DFT results

[PBEsol] phosphorus adatom on graphene (remark: the same calculation in r2SCAN+rVV10 missed its lab check on barriers; functionals disagree on its spin): hopping barrier along the easiest diffusion direction = 0.339 eV
[transition-state theory on HSE06-D3(BJ)//r2SCAN+rVV10] hydroxylated m-ZrO2(-111), bridging OH coverage 4.5 nm⁻², reaction O-H* + Hf(NMe2)4 → O-Hf(NMe2)3* + HNMe2 (Hf(NMe2)4 = tetrakis(dimethylamido)hafnium) at a full inhibitor layer of butanal (bound by butanal + H* → C4H9O*; 3.0 per nm²), supercell area 1.33 nm², p_gas = 10 Pa (remark: not checked against measurements; an unconfirmed saddle; the separated products may be too high; with estimated vibrations): log10 of the net turnover frequency in s⁻¹ at 150 °C, neglecting competing reactions = -12.0, log10 of the net turnover frequency in s⁻¹ at 250 °C, neglecting competing reactions = -11.1, log10 of the net turnover frequency in s⁻¹ at 350 °C, neglecting competing reactions = -10.5
[PBE0-D3(BJ)//ωB97X-D3(BJ)] gas-phase dissociation RuMeF2 → RuMeF + F (remark: not checked against measurements): dissociation energy at 0 K = 4.64 eV
[RPBE//r2SCAN+rVV10] amorphous Si3N4 slab bearing 4.3 NH2 and 4.3 NH per square nanometer of surface, etch step (*N)2(*NH)Si(NH2) + HF(g) → (*N)2(*NH)SiF + NH3(g) (HF replacing NH2), reaction site: Si, initial bonds to N: 1.71, 1.71, 1.81 and 1.85 Å, bond broken: 1.71 Å, cell area: 1.16 nm² (remark: not checked against measurements; one patch of a glass that a learned potential made; one site of one small amorphous model; the surface is metastable, as it has a lower form): adsorption energy ΔE_ads of the unreacted species (more negative = more strongly bound) = -0.43 eV, reaction energy from separated reactants to separated products at the most favorable site found = -1.11 eV
[r2SCAN+rVV10 on rev-vdW-DF2 geometries] clean Ru(0001), ordered monolayer of the carboxylic acid C12H24O2 (R-COOH → RCOO* + ½ H2, R = undecyl) (remark: not checked against measurements; a small difference, which magnifies errors): grafting energy per additional molecule between grafting densities of 3.97 and 4.54 nm⁻² (negative = favourable) = -3.6 eV, grafting energy per additional molecule between grafting densities of 4.54 and 5.29 nm⁻² (negative = favourable) = -1.1 eV
[HSE06 ΔSCF on r2SCAN+rVV10 geometries] clean rutile TiO2(110), Mo atom (in ClMoO2; bonded to 2 O and Cl, and to 3 O of the surface) of the adsorbed product of the step MoO2Cl2 → MoO2Cl* + Cl*, areal coverage of 0.87 per square nanometer (remark: its lab check passed, but had no case like this; its calibration, in a metal, may not carry over; the product may have lower forms; less sure, as electrons probably drifted into a level that the hole pulls down; functionals disagree widely; less sure for a transition metal in a compound): Mo 3d5/2 core-electron binding energy (CEBE) from the adsorbate-free substrate's vacuum level on a scale anchored to one measured line = 239.18 eV
[PBE0-D3(BJ)] gas-phase reaction ZnH(tBu) → ZnH2 + Me2C=CH2 (remark: not checked against measurements): single-step enthalpy barrier at 298 K = 181.1 kJ/mol, molar entropy of activation for one step at 298 K and 1 bar = 7 J/(mol K)
[ωB97M-V/C-PCM//B3LYP-D4] breaking of the Ga-As bond in a cluster model of GaAs, Ga(OH)2(H2O)-AsH2, on reaction with H3PO4 in the aqueous phase, 1 further explicit water, etchant at 1 mol/L, a path on which the metal first binds the new group (remark: this method missed its lab check; a structure keeps a stray imaginary mode; includes the metal's uptake of water; the metal may hold too few waters): ΔG(separated reactants → reactant complex) at 25 °C = -21.1 kJ/mol